α-Al2O3, aluminum monovacancy complexed with hafnium incorporated on the aluminum sublattice, charge +2, spin 2, about C1 symmetry, nucleus: O with 3 Al at 1.84 to 2.01 Å, 3.07 Å from the atom with the most spin by r2SCAN on HSE06 geometries (remark: the ground state is unsure; in a test radical the isotropic part was over 25% off the all-electron value) → a_iso(¹⁷O) -21.1 MHz, A_dip(¹⁷O) (A∥ = A_iso + 2A_dip) -26.0 MHz
Si(100)-(2×1), with one Cl on each dimer atom, etch step (*Ge)(*Si)(*SiCl)SiCl + Cl(g) → (*Ge)(*SiCl)SiCl2 + *Si• (Cl• breaking the Si-Si back bond; Ge in place of one of the site's Si neighbours), 1.18 nm² cell by r2SCAN+rVV10 (remark: this method missed its lab check on barriers; no saddle was found; semilocal DFT tends to lower or remove radicals' barriers; the barrier from the intact adsorbed state is unknown) → activation energy from the initial state 0.00 eV
ZnO(10-10) (wurtzite, clean surface), Si atom (in C3H9Si; bonded to 3 C, and to O of the surface) of reacted SiMe3Cl (split into C3H9Si (on O) and Cl (on Zn)), 0.75 nm⁻² coverage by r2SCAN ΔSCF on r2SCAN+rVV10 geometries (remark: not checked against measurements; other products may be lower) → Si 2p3/2 binding energy shift relative to Si bonded to 3 C and one Cl in gas-phase SiMe3Cl -0.79 eV, initial-state contribution to the Si 2p3/2 core-level binding-energy shift relative to Si bonded to 3 C and Cl in gaseous SiMe3Cl 0.34 eV, final-state (screening) part of the Si 2p3/2 shift relative to Si bonded to 3 C and Cl in gaseous SiMe3Cl -1.13 eV
clean Sc2O3(111) surface of the bixbyite phase, ligand transfer O* + SO2Cl2 → O-SO2Cl* + Cl*, which hands Cl to a top Sc atom (originally bonded to 5 O), cell area 1.67 nm² by ωB97M-V//r2SCAN+rVV10 (remark: not checked against measurements; the ligand ends on another atom) → ΔE_rxn (separated reactants → product) -3.40 eV, best-site reaction energy, ΔEr, with the separated reactants as the zero of energy -3.78 eV
Ru30W45C25 (amorphous), structure obtained by quenching the liquid by r2SCAN on PBEsol geometries (remark: a learned potential made the glass) → estimated proportion of the projected density of states (PDOS) at EF due to Ru 46 %, estimated proportion of the projected density of states (PDOS) at EF due to W 51 %, estimated proportion of the projected density of states (PDOS) at EF due to C 3 %
monoclinic ZrO2 in P2_1/c, nitrogen incorporated on the oxygen sublattice complexed with nitrogen incorporated on the oxygen sublattice, charge +1, spin 1/2, on the O site with 3 Zr at a mean 2.09 Å and the O site with 3 Zr at a mean 2.09 Å, about C1 symmetry, nucleus: Zr with 5 O at 2.10 to 2.19 Å and 2 N at 2.11 to 2.21 Å, 2.11 Å from the atom with the most spin by r2SCAN on HSE06 geometries → CQ(⁹¹Zr) -45.5 MHz, Voronoi spin population of the atom -0.003 electrons
amorphous InGaZnO4 surface model (OH coverage = 6.9 nm⁻²), band of the Si-H stretch of SiH3 bonded to O (the 3rd highest in wavenumber of 3 such; one mode per cell) at the reacting site after the step O-H* + SiH3(NiPr2) → O-SiH3* + HNiPr2, simulation cell of 1.2 nm² by r2SCAN+rVV10 (remark: one small patch, and a learned potential made the glass; the product may have lower forms) → bond length averaged over the stretching bonds 1.499 Å, longitudinal interatomic force constant (Cartesian IFC) of the bond 14.6 eV/Å²
bare Ga2O3(010) in its β phase, ordered monolayer of the alcohol C12H26O (R-OH → RO* + H*, R = dodecyl, H* on a surface anion), 2-molecule cell, 2.91 molecules/nm² by rev-vdW-DF2 → number of tail bonds in the gauche conformation 0 per cell, mean molecule–substrate bond count 1.5 per molecule, average distance from the adsorbate's O to the surface Ga atoms it is bonded to 1.94 Å
the reaction Ti(CH3)2Cp2* → Ti(CH2)(CH3)Cp2* + H* on Si-terminated C54-TiSi2(111) precovered with 3.9 N(CH3)2 per nm², 1.82 nm² cell by harmonic transition-state theory on RPBE//rev-vdW-DF2 (remark: the barrier may be too high, as the path starts above the reactants' lowest state; the layer rearranges into a higher form than its reference, and a lower one may exist; the search may have missed a lower arrangement of the layer; only an estimate, as no saddle converged; may be too fast, as any rise to the separated fragments isn't counted) → log10 of the reactive sticking probability at 300 °C, assuming no blocking by the layer -43.8
Ag at the Σ7 (0001) twist boundary in hexagonal close-packed Ru, solute at its minimum-energy site, area per solute 1.33 nm² by r²SCAN → shortest Ag-Ru distance from the solute 2.52 Å, q_Bader of the Ag solute -0.11 e, site volume of the Ag solute from Voronoi tessellation 15.2 Å³
α-cristobalite SiO2(101) with 4.9 single silanols per nm², band of the O-H stretch of hydrogen-bonded OH bonded to Si (the higher in wavenumber of 2 such; one mode per cell) at the reacting site after the step Mg-O-H* + Hf(NMe2)4 → Mg-O-Hf(NMe2)3* + HNMe2 (earlier: MgCp2 binds at O-H and loses Cp as CpH, then H2O replaces the grafted group's Cp with OH, releasing CpH), 1.6 nm² cell by GGA-PBEsol (remark: not checked against measurements; the product may have lower forms; rough, from few k-points) → IR intensity per cell summed over both in-plane directions 850 km/mol
HfZrO4 in P-1, Ce on Hf's site, an ordered alloy by r²SCAN (remark: this charge state isn't settled) → cerium Bader net charge at a total defect charge of +2 2.41 e
HfO2/SiO2 gate stack on Si0.75Ge0.25(001) biaxially strained to Si, Si atom (bonded to 3 Si at 2.35 to 2.37 Å and 1 Ge at 2.39 Å; 3.9 Å from the defect's centre; 7.3 Å into the Si0.75Ge0.25 from the Si0.75Ge0.25/SiO2 interface at the channel's upper face) at a Si vacancy (charge 0; spin moment 2 μB; 7.3 Å into the Si0.75Ge0.25 from the Si0.75Ge0.25/SiO2 interface at the channel's upper face) in a stack by HSE06 (remark: one small model of the interface; the alloy is an ordered stand-in) → IAO partial charge on Si in the ground state 0.02 e
gallium zinc oxide (amorphous, 2 Ga per 1 Zn), O atom (bonded to 3 Ga; 3.22 Å from the defect) at an O vacancy with two H 3.4 and 5.8 Å away (charge +2; as one H on metal and a hydroxyl; the missing O was bonded to 2 Ga and 1 Zn; the metals nearest to the vacant site are Ga at 1.7 Å, Ga at 2.0 Å, Zn at 2.2 Å, Ga at 3.3 Å and Zn at 3.4 Å) by LAK on r2SCAN geometries (remark: such values missed their lab check; a learned potential made the glass; includes a lasting rearrangement of the glass) → ¹⁷O C_Q 5.70 MHz
Cu-for-Co substitution at the Σ9 (221)[1-10] STGB of fluorite-structured CoSi2, solute coverage 0.79 atoms/nm² by LAK + Landauer transport (remark: the same calculation in r2SCAN missed its lab check on pure metals' clean boundaries; may not be converged) → ΔRA relative to the clean boundary 0.060 fΩ m², RA product 2.11 fΩ m², mean electron reflection probability 63.0 %, specific Landauer conductance (per unit area) 0.2981 ×10¹⁵ S/m²
single Sr atom on suspended single-layer GaSe with one V_Se in the top face, adatom site after deposition from below by r2SCAN+rVV10 → Sr Bader charge 1.53 e, Hirshfeld magnetic moment of Sr 0.00 μB, net magnetic moment (spin) 0.0 μB, shortest Sr-Se distance 2.86 Å